amorphous SiO2 with 4.1 OH/nm², bis(1-dimethylamino-2-propoxo)copper adsorbed, 1.45 nm² cell, gas at 10 Pa / transition-state theory on rev-vdW-DF2//r2SCAN+rVV10 (remark: not checked against measurements; one patch of a glass that a learned potential made; the slab has a lower form) / log10 θ_eq of the intact molecule at 250 °C, neglecting reactions: 0.0
silicon (100)-(2×1) surface in which every dimer carries one NH2 group and one hydrogen atom (NH2 always on the same side of the row), tricarbonyl(trimethylenemethane)ruthenium adsorbed, 1.18 nm² cell, gas at 10 Pa / transition-state theory on rev-vdW-DF2//r2SCAN+rVV10 (remark: not checked against measurements) / log10 θ_eq of the intact molecule at 250 °C, neglecting reactions: -9.4
bare copper(111), HfCl4 adsorbed on a full inhibitor layer of thiophene (bound by thiophene → C4H3S* + ½ H2; 4.7 per nm²), less one molecule per cell,, 1.48 nm² cell, gas at 10 Pa / transition-state theory on r2SCAN+rVV10 (remark: not checked against measurements; the inhibitors move aside, over an unknown barrier; with estimated vibrations) / log10 θ_eq of the intact molecule at 250 °C, neglecting reactions: -7.4
bare W(110), MoCl5 adsorbed on a full inhibitor layer of CF3C2H4SH (bound by CF3C2H4SH → C3H4SF3* + ½ H2; 6.1 per nm²), less one molecule per cell,, 1.48 nm² cell, gas at 10 Pa / transition-state theory on r2SCAN+rVV10 (remark: not checked against measurements; it binds more strongly between the inhibitors; the reference layer relaxed to a lower form; with estimated vibrations) / log10 θ_eq of the intact molecule at 400 °C, neglecting reactions: -9.6
hydroxylated monoclinic ZrO2(-111), with 4.5 bridging OH per nm², carrying the product of O-H* + Ru(EtCp)(dmpd) → O-Ru(EtCp)* + Hdmpd, H2 adsorbed, 1.33 nm² cell, gas at 10 Pa / transition-state theory on rev-vdW-DF2//r2SCAN+rVV10 (remark: not checked against measurements; includes a rearrangement of the surface) / log10 θ_eq of the intact molecule at 250 °C, neglecting reactions: -10.0
amorphous HfO2 with 6.7 OH/nm², HfCl4 adsorbed on a full inhibitor layer of phenylphosphonic acid (bound by PhPO3H2 + OH* → PC6H5O3* + H* + H2O; 3.3 per nm²), less one molecule per cell,, 1.19 nm² cell, gas at 10 Pa / transition-state theory on HSE06-D3(BJ)//r2SCAN+rVV10 (remark: not checked against measurements; one patch of a glass that a learned potential made; with estimated vibrations) / log10 θ_eq of the intact molecule at 250 °C, neglecting reactions: 0.0
bare ruthenium(0001), tetrakis(dimethylamido)hafnium adsorbed on a full inhibitor layer of 1,2-ethanedithiol (bound by ethanedithiol → C2H5S2* + ½ H2; 3.2 per nm²), less one molecule per cell,, 1.57 nm² cell, gas at 10 Pa / transition-state theory on optB88-vdW//r2SCAN+rVV10 (remark: not checked against measurements; with estimated vibrations) / log10 θ_eq of the intact molecule at 250 °C, neglecting reactions: -3.8
OH/4H-SiC(0001) (one OH on every first-layer Si), tetrakis(tert-butoxo)hafnium adsorbed, 1.80 nm² cell, gas at 10 Pa / transition-state theory on HSE06-D3(BJ)//r2SCAN+rVV10 (remark: not checked against measurements; on the hexagonally stacked one of this polytype's two terraces) / log10 θ_eq of the intact molecule at 250 °C, neglecting reactions: -7.8
bare Ta(110), MoCl5 adsorbed on a full inhibitor layer of aniline (bound by aniline → C6H6N* + ½ H2; 2.4 per nm²), 1.23 nm² cell, gas at 10 Pa / transition-state theory on rev-vdW-DF2//r2SCAN+rVV10 (remark: not checked against measurements; the adsorbed precursor is ionized, so this holds only at about one per cell; with estimated vibrations) / log10 θ_eq of the intact molecule at 400 °C, neglecting reactions: 0.0
bare molybdenum(110), triisobutylaluminium adsorbed on a full inhibitor layer of aniline (bound by aniline → C6H6N* + ½ H2; 2.6 per nm²), 1.54 nm² cell, gas at 10 Pa / transition-state theory on rev-vdW-DF2//r2SCAN+rVV10 (remark: not checked against measurements; with estimated vibrations) / log10 θ_eq of the intact molecule at 250 °C, neglecting reactions: -6.7
amorphous WO3 with 4.1 OH per nm² (a model of tungsten's native oxide), carrying the product of O-H* + Ru(dmbd)(CO)3 → O-Ru(CO)3(dmbd·H)*, H2 adsorbed, 1.46 nm² cell, gas at 10 Pa / transition-state theory on r2SCAN+rVV10 (remark: not checked against measurements; one patch of a glass that a learned potential made) / log10 θ_eq of the intact molecule at 250 °C, neglecting reactions: -7.8
β-Si3N4(0001) with a mixed termination of Si-H at 6.0 nm⁻² and NH at 6.0 nm⁻², MoF6 adsorbed, 1.50 nm² cell, gas at 10 Pa / transition-state theory on rev-vdW-DF2//r2SCAN+rVV10 (remark: not checked against measurements; includes a rearrangement of the surface; the adsorbed molecule has a nearly broken bond) / log10 θ_eq of the intact molecule at 250 °C, neglecting reactions: -1.7